Within optB88-vdW//r²SCAN+rVV10, the reaction Si-H* + SiH4 → Si-SiH3* + H2 on H-terminated Si(110) (one H per top-layer Si atom) (1.25 nm² cell) (remark: r2SCAN+rVV10 missed its lab check on barriers; a lower path may exist) is found to have an activation barrier (from the adsorbed state) of 2.61 eV and a transition-state energy (relative to the separated reactants) of 2.40 eV. The reaction CF3COOH → O2CCF3* + H* (opening one of the surface's Si-O bonds) on methylated amorphous SiO2 (a model of SiOCH), with 2.8 Si-CH3 and 1.4 OH per nm² (1.45 nm² cell) was studied in HSE06-D3(BJ)//r²SCAN+rVV10 (remark: r2SCAN+rVV10 missed its lab check on barriers; one patch of a glass that a learned potential made; the slab may have a lower form), where its activation barrier (from the adsorbed state) equals 1.67 eV and its transition-state energy (relative to the separated reactants) equals 0.87 eV. Within ωB97M-V//r²SCAN+rVV10, the reaction N-H* + HfI4 → N-HfI3* + HI on amorphous Si3N4 with 4.3 NH2 and 4.3 NH per nm² (1.16 nm² cell) (remark: r2SCAN+rVV10 missed its lab check on barriers; includes a surface proton's move; its edge-sharing tetrahedra may be unusually reactive; one patch of a glass that a learned potential made; the slab has a lower form) is found to have an activation barrier (from the adsorbed state) of 1.02 eV. Within r²SCAN+rVV10, the reaction PH3(g) → PH2* + H* (dissociative adsorption; PH2 goes to the Ge atom and H to the P atom) at the two atoms of one dimer (bare Ge and bare P) on clean Ge(001)-(2×1) (2.56 nm² cell) (remark: this method missed its lab check on barriers; the adsorbed state is at another site) is found to have an activation barrier (from the adsorbed state) of 1.02 eV. Within optB88-vdW//r²SCAN+rVV10, the reaction [C2H3O2]* + MoCl5 → Cl* + [C2H3O2]MoCl4* at a full inhibitor layer of acetic acid (bound by AcOH → C2H3O2* + ½ H2; 7.4 per nm²), less one molecule per cell, on clean (110) facet of W (1.48 nm² cell) (remark: not checked against measurements; from a constrained structure, not a true saddle; the adsorbed precursor is ionized, so this holds only at about one per cell; the true top may be higher) is found to have an activation barrier (from the adsorbed state) of 3.14 eV. Within HSE06-D3(BJ)//r²SCAN+rVV10, the reaction SnCl3* → SnCl2* + Cl* (decomposition of an adsorbed fragment; the group's Cl moves to a surface Ge atom that is bonded to its site, and its Sn atom bonds to a surface Ge atom that is bonded to its site) at neighbouring atoms of two dimers in one row (Ge-SnCl3 and Ge-Cl) on otherwise bare Ge(001)-(2×1) (2.56 nm² cell) (remark: r2SCAN+rVV10 missed its lab check on barriers; the initial surface has a lower form; the reference surface relaxed to a lower form; the saddle covers only part of the step; the saddle may be that of another motion; the surface rearranged as it relaxed) is found to have an activation barrier of 0.07 eV. The reaction O-H* + butanal → O-(butanal·H)* on Cu2O(100) model of the Cu native oxide, with 5.6 bridging OH sites per nm² (1.43 nm² cell) was studied in HSE06-D3(BJ)//r²SCAN+rVV10 (remark: r2SCAN+rVV10 missed its lab check on barriers), where its activation barrier (from the adsorbed state) equals 1.52 eV and its transition-state energy (relative to the separated reactants) equals 0.76 eV. The reaction CHO2* → CHO* + O* at a full inhibitor layer of HCOOH (bound by HCOOH → CHO2* + ½ H2; 5.6 per nm²) on clean TiN(100) (1.78 nm² cell) was studied in rev-vdW-DF2//r²SCAN+rVV10 (remark: r2SCAN+rVV10 missed its lab check on layers' densities and losses), where its activation barrier equals 2.43 eV. Within r²SCAN+rVV10, the reaction MoOCl4 → MoOCl3* + Cl* on clean (0001) facet of Co (0.84 nm² cell) (remark: this method missed its lab check on barriers; a lower path may exist; its electronic state is in doubt; the adsorbed molecule has a nearly broken bond) is found to have an activation barrier (from the adsorbed state) of 0.35 eV. The ligand transfer F* + NbCl5 → Cl* + NbFCl4, which hands Cl to a top Hf atom (originally bonded to 5 F and 1 O) on amorphous HfO2 film surface carrying 6.7 fluorine atoms per nm² (1.19 nm² cell) was studied in r²SCAN+rVV10 (remark: this method missed its lab check on barriers; a higher saddle may lie on the way; a lower path may exist; one patch of a glass that a learned potential made; the barrier may be largely the molecule's release from another site; the surface is metastable, as it has a lower form), where its activation barrier (from the adsorbed state) equals 0.86 eV, its transition-state energy (relative to the separated reactants) equals -0.69 eV and its reverse barrier (from the adsorbed products) equals 0.18 eV. Within r²SCAN+rVV10, the reaction Si2H6(g) → SiH3* + SiH3* (dissociative adsorption) at the two atoms of one dimer (bare Si and bare Si) on otherwise H-covered Si(001)-2×1, with one Ge atom in the nearest like top site that isn't bonded to the site (2.36 nm² cell) (remark: this method missed its lab check on barriers) is found to have an activation barrier (from the adsorbed state) of 0.40 eV, a transition-state energy (relative to the separated reactants) of -0.02 eV, a reverse barrier of 2.67 eV and an overall barrier (largest rise from any state to a later one) of 0.40 eV. The etch step *PtF3 + *F → PtF4(g) (the Pt is an adatom, and takes F from the terrace) on Pt(111) bearing 0.9 terrace F per nm² (1.07 nm² cell) was studied in rev-vdW-DF2//r²SCAN+rVV10 (remark: not checked against measurements; its electronic state is in doubt), where its activation barrier equals 0.62 eV and its reverse barrier (from the adsorbed products) equals 0.68 eV. Within HSE06-D3(BJ)//r²SCAN+rVV10, the reaction O-H* + MoO2Cl2 → O-MoOCl2(OH)* on hydroxylated monoclinic ZrO2(-111), with 4.5 bridging OH per nm² (1.33 nm² cell) (remark: r2SCAN+rVV10 missed its lab check on barriers; includes a rearrangement of the surface) is found to have an activation barrier (from the adsorbed state) of 1.24 eV. The ligand transfer F* + SiCl(CH3)3 → Cl* + SiF(CH3)3, which hands Cl to a top La atom (originally bonded to 9 F) on LaF3(0001) (1.33 nm² cell) was studied in ωB97M-V//r²SCAN+rVV10 (remark: r2SCAN+rVV10 missed its lab check on barriers), where its activation barrier (from the adsorbed state) equals 0.71 eV, its transition-state energy (relative to the separated reactants) equals 0.06 eV and its reverse barrier (from the adsorbed products) equals 0.37 eV. The reaction C2H3O2* + NH3 → AcOH + NH2* at a full inhibitor layer of acetic acid (bound by AcOH → C2H3O2* + ½ H2; 6.7 per nm²) on clean (111) facet of Cu (1.48 nm² cell) was studied in r²SCAN+rVV10 (remark: this method missed its lab check on layers' densities and losses; includes a rearrangement of the surface; other bonds change too), where its activation barrier (from the adsorbed state) equals 0.82 eV. Within optB88-vdW//r²SCAN+rVV10, the reaction O-H* + Mo(PhEt)2 → O-Mo(PhEt)(PhEt·H)* (Mo(PhEt)2 = bis(ethylbenzene)molybdenum) at a full inhibitor layer of bis(dimethylamino)dimethylsilane (bound by SiMe2(NMe2)2 + H* → SiC4H12N* + C2H7N; 1.8 per nm²), less one molecule per cell, on amorphous Al2O3 with 7.2 OH per nm² (1.11 nm² cell) (remark: not checked against measurements; an unconfirmed saddle; crowded by its periodic images; one patch of a glass that a learned potential made; the slab has a lower form) is found to have an activation barrier (from the adsorbed state) of 1.63 eV. The reaction C2H5O* + H2O → EtOH + OH* at a full inhibitor layer of ethanol (bound by EtOH + OH* → C2H5O* + H2O; 4.1 per nm²) on amorphous TiO2 with 4.1×10¹⁴ OH/cm² (1.46 nm² cell) was studied in optB88-vdW//r²SCAN+rVV10 (remark: r2SCAN+rVV10 missed its lab check on layers' densities and losses; one patch of a glass that a learned potential made), where its activation barrier (from the adsorbed state) equals 0.83 eV, its transition-state energy (relative to the separated reactants) equals 0.05 eV, its reaction energy (from the separated reactants to the adsorbed products) equals -0.27 eV, its reaction energy (from the separated reactants to the separated products) equals 0.48 eV and its desorption energy of the gaseous product equals 0.75 eV. Within ωB97M-V//r²SCAN+rVV10, the reaction OH* + aniline → NHPh* + H2O on a-Si2N2O with NH2, OH and NH surface densities of 1.7, 3.4 and 3.4 nm⁻² (1.18 nm² cell) (remark: r2SCAN+rVV10 missed its lab check on barriers; its edge-sharing tetrahedra may be unusually reactive; one patch of a glass that a learned potential made; the slab has a lower form) is found to have an activation barrier (from the adsorbed state) of 1.79 eV and a transition-state energy (relative to the separated reactants) of 0.95 eV. Within r²SCAN+rVV10, the reaction Ru(cymene)(chd) → C16H21Ru* + H* (by C-H scission; Ru(cymene)(chd) = (1,3-cyclohexadiene)(p-cymene)ruthenium) on amorphous WO3 slab with a surface OH density of 4.1 per nm², modeling the native oxide on tungsten (1.46 nm² cell) (remark: this method missed its lab check on barriers; a lower path may exist; an electron probably moves on adsorption; one patch of a glass that a learned potential made; the adsorbed molecule is an ion) is found to have an activation barrier (from the adsorbed state) of 1.58 eV. The etch step ClF3(g) → Cl (on 1 Co and 1 Si) + 3 F (each on 1 Si) (ClF3 breaking its Cl-F bond) on CoSi2(111) (clean, Si-Co-Si termination) (1.10 nm² cell) was studied in r²SCAN+rVV10 (remark: not checked against measurements; no saddle was found), where its activation barrier (from the start of the path) equals 0.00 eV. The reaction RuCp2 → C10H9Ru* + H* (by C-H scission, and then H2O leaves to the gas, taking the surface's OH with it; RuCp2 = bis(cyclopentadienyl)ruthenium) on wurtzite CoO(0001) with 5.7 bridging OH per nm² (a model of native cobalt oxide) (1.40 nm² cell) was studied in optB88-vdW//r²SCAN+rVV10 (remark: r2SCAN+rVV10 missed its lab check on barriers; a higher saddle may lie on the way; an unconfirmed saddle; this method nearly closes the oxide's gap), where its activation barrier (from the adsorbed state) equals 0.74 eV and its transition-state energy (relative to the separated reactants) equals -0.03 eV. The reaction N2H4(g) + H* → N2H3* + H2(g) (exchange with a surface group; the molecule's H atom bonds to the surface group's H atom, and the rest of the molecule stays on the surface) at a surface Ga atom on otherwise bare GaN(10-10) (1.32 nm² cell) was studied in r²SCAN+rVV10 (remark: not checked against measurements; the barrier may be largely the molecule's release from another site), where its activation barrier (from the adsorbed state) equals 2.14 eV, its transition-state energy (relative to the separated reactants) equals -0.06 eV and its reverse barrier (from the adsorbed products) equals 1.31 eV. Within HSE06-D3(BJ)//r²SCAN+rVV10, the reaction AsH3(g) + H* → AsH2* + H2(g) (exchange with a surface group; the molecule's H atom bonds to the surface group's H atom, and the rest of the molecule stays on the surface) at a surface P atom on H-capped In0.5Ga0.5P(001)-2×2 (one H on each dimer, 1.28 nm² cell) (remark: not checked against measurements; one random arrangement of the alloy) is found to have an activation barrier (from the adsorbed state) of 1.48 eV, a transition-state energy (relative to the separated reactants) of 1.01 eV, a reverse barrier (from the adsorbed products) of 0.74 eV and an overall barrier (largest rise from any state to a later one, desorption included) of 1.48 eV. The reaction Ta-N + H2O → Ta-OH + H-N of one molecule with one Ta-N bond in Ta3N5 (amorphous) (at one 1.93 Å bond picked for a low transition state and for a low product, with the attacked Ta bonded to 6 N, and the leaving N to 2 Ta at an angle of 145° to the bond) was studied in rev-vdW-DF2 on r²SCAN+rVV10 geometries (remark: barely checked against measurements; a learned potential made the glass; other bonds change too; probably about 0.2 eV too low, to judge by coupled cluster on molecules; the search is unsure in glasses with a metal; next to no barrier is left with zero-point energy; the attacked bond doesn't fully break), where its activation barrier (from the molecule's lowest state beside the bond) equals 0.05 eV. Within r²SCAN+rVV10, the reaction C6H13* → C6H12 + H* at a full inhibitor layer of hexanethiol (bound by HexSH → C6H13* + S* + ½ H2; 2.6 per nm²) on clean (110) facet of Mo (1.54 nm² cell) (remark: this method missed its lab check on layers' densities and losses) is found to have an activation barrier of 0.31 eV, a reaction energy (to the adsorbed products) of 0.06 eV, a reaction energy (to the separated products) of 1.35 eV and a desorption energy of the gaseous product of 1.29 eV. Within PBE0-D3(BJ) on r²SCAN+rVV10 geometries, the reaction Ta-O + NH3 → Ta-NH2 + H-O of one molecule with one Ta-O bond in Ta2O5 (amorphous) (at one 2.07 Å bond picked as typical, with the attacked Ta bonded to 6 O, and the leaving O to 3 Ta at angles of 106° and 106° to the bond) (remark: barely checked against measurements; a learned potential made the glass; other bonds change too; probably about 0.2 eV too low, to judge by coupled cluster on molecules; the search is unsure in glasses with a metal; includes the molecule's move from another atom, where it may react more easily; the attacked bond doesn't fully break; a higher saddle may lie on the way) is found to have an activation barrier (from the molecule's lowest state beside the bond) of 1.22 eV. The reaction C3H8(g) → CH(CH3)2* + H* (dissociative adsorption; CH(CH3)2 goes to the Si atom and H to the C atom) at an atom of a step's edge and a top atom bonded to it (bare Si and bare C) on otherwise H-covered 4H-SiC(000-1) with bilayer steps (2.62 nm² cell) was studied in r²SCAN+rVV10 (remark: this method missed its lab check on barriers), where its activation barrier (from the adsorbed state) equals 1.54 eV, its transition-state energy (relative to the separated reactants) equals 1.16 eV, its reverse barrier equals 3.40 eV and its overall barrier (largest rise from any state to a later one) equals 1.54 eV. Within optB88-vdW//r²SCAN+rVV10, the reaction [C2H3O2]* + MoO2Cl2 → Cl* + [C2H3O2]MoO2Cl* at a full inhibitor layer of acetic acid (bound by AcOH → C2H3O2* + ½ H2; 7.6 per nm²) on clean (0001) facet of Ru (1.57 nm² cell) (remark: not checked against measurements; a lower path may exist; an unconfirmed saddle; the adsorbed precursor is ionized, so this holds only at about one per cell) is found to have an activation barrier (from the adsorbed state) of 1.72 eV. Within r²SCAN on r²SCAN+rVV10 geometries, the reaction Si-N + HBr → Si-Br + H-N of one molecule with one Si-N bond in hydrogenated amorphous silicon carbonitride (a-SiCN:H, 39 at.% H, Si36N22C28H54 cell) (mean over 3 typical bonds) (remark: barely checked against measurements; the glass is a bond-switching model; probably about 0.2 eV too low, to judge by coupled cluster on molecules; many such bonds gave no path; at some sites the molecule is no longer intact at the start) is found to have an activation barrier (from the molecule's lowest state beside the bond) of 0.80 eV. The etch step *AlH + *H → AlH2(g) (the Al is an adatom, and takes H from the terrace) on Al(111) bearing 3.6 terrace H per nm² (1.10 nm² cell) was studied in rev-vdW-DF2//r²SCAN+rVV10 (remark: not checked against measurements), where its activation barrier (from the start of the path) equals 0.14 eV and its reverse barrier (from the adsorbed products) equals 0.68 eV.